r²SCAN ΔSCF run on amorphous In-Zn oxide (In:Zn = 5:1), In atom (with a share of the trapped electrons; neighbours O at 2.14, 2.21, 2.22 and 2.32 Å; nearest metal In at 2.85 Å; 2.85 Å from the defect) at interstitial H (charge -1; as a hydroxyl; nearest metals Zn at 2.5 Å, In at 2.6 Å, In at 2.9 Å, In at 2.9 Å and In at 3.0 Å) (remark: not checked against measurements; a learned potential made the glass; it may ionize in a larger cell; metals trap two of the electrons, and in HSE06 such forms are almost never as stable as charge +1; without the cell's charged background, about 0.2 eV higher per unit of positive charge) finished: In 3d core-level shift (CLS) from the mean In binding energy in the pristine film = -0.25 eV
HSE06 ΔSCF on r²SCAN geometries run on amorphous oxide of In and Zn in the atomic ratio 1:1, metal with a share of the trapped electrons at an O vacancy holding one H (charge -1; with two electrons trapped on metals) (remark: not checked against measurements; a learned potential made the glass; without the cell's charged background, about 0.2 eV higher per unit of positive charge; most sites may ionize in a larger cell; some sites aren't minima in HSE06; most sites are probably less stable than at charge +1) finished: In 3d XPS binding-energy shift from the element's average in the defect-free film (mean over 20 In-occupied sites) = -0.51 eV, minimum In 3d core-level shift (CLS) across 20 In sites, referenced to the mean In binding energy in the defect-free film = -0.95 eV, In 3d core-level binding energy shift relative to the In average in the defect-free film (maximum over 20 sites where the atom is In) = -0.03 eV, mean shift in In 3d core-electron binding energy (ΔCEBE) across the 10 sites whose first coordination shell is 4 O, measured from the In average in the defect-free film = -0.50 eV, mean shift in In 3d core-electron binding energy (ΔCEBE) across the 4 sites whose first coordination shell is 5 O, measured from the In average in the defect-free film = -0.58 eV
HSE06 ΔSCF run on amorphous HfO2 on amorphous InGaZnO4, In atom (bonded to 4 O at 2.01 to 2.18 Å; 2.4 Å from the defect's centre; 1.5 Å into the amorphous InGaZnO4 from the interface) at an O vacancy (charge 0; 2.4 Å into the amorphous InGaZnO4 from the interface) in a stack (remark: atoms' shifts narrowly missed their lab check; one small model of the interface; includes a wider rearrangement of the stack; atoms move off their sites) finished: core-level shift (CLS) of In 3d from its mean binding energy inside the pristine (defect-free) amorphous InGaZnO4 = -0.21 eV
r²SCAN ΔSCF run on indium phosphide, complex of a nitrogen dopant on a phosphorus site and an oxygen dopant on a phosphorus site (NP–OP), charge +1, atom: In with 1 N at 2.19 Å and 2 P at 2.54 Å, 2.2 Å from the defect (remark: such values missed their lab check, which had only other elements; one k-point can split like atoms by about 0.3 eV) finished: change in indium 3d binding energy from its perfect-crystal value = 0.93 eV, In 3d initial-state CLS vs. defect-free bulk = 0.84 eV, ΔE_B(In 3d) due to final-state effects (vs. the pristine host) = 0.09 eV